First-principles data

cubic SrTiO3 in Pm-3m by HSE06 (remark: doubtful: two programs disagree under PBEsol) → R(589 nm) 14.42 %, imaginary part of the refractive index at 193 nm 1.534
AgNi in P4/mmm by PBEsol (remark: doubtful) → R(589 nm) 54.42 %, imaginary part of the refractive index at 589 nm 3.077
Rh-Co-Ag-Cu compound RhCo3Ag3Cu in P-4m2, No. 115 by BEEF-vdW → R(589 nm) 66.33 %, n at 589 nm 2.227, imaginary part of the refractive index at 589 nm 4.006, n at 193 nm 1.069, imaginary part of the refractive index at 193 nm 1.530
Ag4CuAl5 in P4/mmm by PBEsol → R(589 nm) 77.67 %, n at 589 nm 1.522, imaginary part of the refractive index at 589 nm 4.572, imaginary part of the refractive index at 193 nm 1.737
Nb-Co-Rh compound Nb6CoRh in Pm-3, No. 200 by LDA → R(589 nm) 69.51 %, n at 589 nm 3.689, imaginary part of the refractive index at 589 nm 5.139, n at 193 nm 1.189, imaginary part of the refractive index at 193 nm 2.884
CuVO3 in Im-3, +1.6% biaxial strain in the (111) plane by r2SCAN (remark: doubtful: two programs disagree under PBEsol) → R(589 nm) 28.66 %, imaginary part of the refractive index at 589 nm 1.473
La2Ir3RhGe4 (lanthanum iridium rhodium germanide) in P-4m2, No. 115, at a pressure of 10 GPa by r2SCAN → R(589 nm) 52.18 %, n at 589 nm 2.772, imaginary part of the refractive index at 589 nm 2.993, n at 193 nm 2.095, imaginary part of the refractive index at 193 nm 1.774
CoV2Si2 in P4/mbm by r2SCAN → R(589 nm) 54.11 %, n at 589 nm 4.292, n at 193 nm 2.246, imaginary part of the refractive index at 193 nm 1.794